Task: estimate the DFT (PBE) result for Y2FeAlO6 in Fm-3m (in the La2FeAlO6 lattice).
Answer: mean distance to the nearest neighbour 2.052 Å and mean distance from the Y site to its 12 nearest neighbours 2.722 Å

Task: estimate the SevenNet-l3i5 (machine-learned potential) result for CdCu2O3 in P3m1 ((0001) biaxial strain, ε = +1.6%).
Answer: energy relative to the unstrained cell 3.256 meV/atom and mean in-plane stress, positive in tension 2.457 GPa

Task: estimate the rev-vdW-DF2 result for SiGe5C2 in P3m1.
Answer: density 5.141 g/cm³, mean distance to the nearest neighbour 2.183 Å, lattice constant a 3.133 Å, lattice constant c 31.55 Å and mean distance from the Si site to its first shell of neighbours 2.072 Å

Task: estimate the DFT (PBEsol) result for CoCuAl in Pmmm.
Answer: volume 14.1 Å³ per atom

Q: What does DFT (PBE) give for Rb2WTlF6 in Fm-3m?
A: The density of states within about 0.2 eV of the Fermi level is 1.603 states/eV per atom.

Task: estimate the PET-OMAD-S (machine-learned potential) result for Cd3Mg3SSe5 in P3m1.
Answer: lowest optical phonon at the zone centre (negative if imaginary) 22.38 cm⁻¹

Task: estimate the DFT (PBEsol) result for La2NiLiSb4 in P-4m2.
Answer: energy of formation -0.85 eV per atom

Q: What does DFT (r2SCAN) give for CSi3 in P3m1 ((0001) biaxial strain, ε = -1.2%)?
A: The volume is 14.5 Å³ per atom.

Task: estimate the DFT (PBEsol) result for Fe2Co3PtNi2 in Pmmm ((001) plane strained biaxially by -3%, remaining dimensions unchanged).
Answer: net moment 1.43 μB per atom

Q: What does MS2 give for Cs2AlGaS4 in C2 ((001) biaxial strain, ε = -2.4%)?
A: The volume is 30.3 Å³ per atom.

Task: estimate the DFT (PBEsol) result for BAl2N3 in P63mc.
Answer: mean electron mass 0.50 electron masses

Task: estimate the DFT (LDA) result for an atomically thin sheet of VNbS4 (uniaxial strain εxx = -1%, x ∥ shortest lattice vector) (remark: doubtful).
Answer: work function 6.13 eV